DFT results

Formula; Symmetry; Theory; Result
triclinic potassium silver manganese bromide (KAg2MnBr8); P-1; r²SCAN+U+rVV10; "saturation magnetization 0.15 T; spin polarisation at the Fermi level 10 %"
orthorhombic potassium vanadium oxide (KV4O10); Cmcm; r²SCAN+U; "saturation magnetization 0.059 T; spin polarisation at the Fermi level 100 %"
orthorhombic vanadium dioxide; Pbca; r2SCAN; "saturation magnetization 0.38 T; spin polarisation at the Fermi level 100 %"
CrP2Se6; R3; r²SCAN+rVV10; "saturation magnetization 0.11 T; spin polarisation at the Fermi level 100 %"
monoclinic intermetallic Ca2Ni; C2/m; r²SCAN+rVV10; "saturation magnetization 0.025 T; spin polarisation at the Fermi level -22 %"
monoclinic barium palladium nitride (Ba6PdN); C2/m; r²SCAN+rVV10; "saturation magnetization 0.018 T; spin polarisation at the Fermi level 17 %"
monoclinic cobalt indium oxide (Co3In2O8); C2/m; r2SCAN; "saturation magnetization 0.086 T; spin polarisation at the Fermi level -100 %"
ZnV3O8; P1; r2SCAN; saturation magnetization 0.085 T
C10H14Cl4CoN4; C2/c; r²SCAN+rVV10; saturation magnetization 0.093 T
triclinic copper vanadium oxide (Cu2V6O15); P-1; r2SCAN; "saturation magnetization 0.027 T; spin polarisation at the Fermi level 17 %"
monoclinic CrSeS; P21/m; r²SCAN+rVV10; "saturation magnetization 0.47 T; spin polarisation at the Fermi level 55 %"
rhombohedral intermetallic BaSrPtAl; R3m; r²SCAN+rVV10; "saturation magnetization 0.055 T; spin polarisation at the Fermi level -23 %"
VOSe; P3m1; r²SCAN+rVV10; "saturation magnetization 0.29 T; spin polarisation at the Fermi level 82 %"
monoclinic calcium gold nitride (Ca6AuN); C2/m; r²SCAN+rVV10; "saturation magnetization 0.025 T; spin polarisation at the Fermi level 11 %"
brownmillerite Ca2MnGaO5; Ima2; r2SCAN; "saturation magnetization 0.42 T; spin polarisation at the Fermi level 100 %"
orthorhombic silver aluminum selenide (AgAl4Se7); Pmn21; r²SCAN+rVV10; saturation magnetization 0.035 T
Ga2V3O8; C2/c; r²SCAN+U; saturation magnetization 0.083 T
rhombohedral aluminum vanadium fluoride (AlVF6); R-3; r²SCAN+U; saturation magnetization 0.25 T
cubic titanium manganese nitride (Ti4Mn2N); Fd-3m; r2SCAN; "saturation magnetization 0.32 T; spin polarisation at the Fermi level 1 %"
trigonal nickel manganese oxide (NiMn2O6); P-31m; r2SCAN; "saturation magnetization 0.28 T; spin polarisation at the Fermi level 100 %"
orthorhombic U2O2Cl5; Cmmm; r2SCAN; "saturation magnetization 0.14 T; spin polarisation at the Fermi level 100 %"
rhombohedral CrGeSe3; R-3; r²SCAN+rVV10; saturation magnetization 0.31 T
monoclinic manganese titanium telluride (Mn2TiTe6); C2/m; r²SCAN+rVV10; "saturation magnetization 0.30 T; spin polarisation at the Fermi level 67 %"
monoclinic cesium lead plutonium sulfide (CsPbPuS3); P21/m; r²SCAN+rVV10; saturation magnetization 0.32 T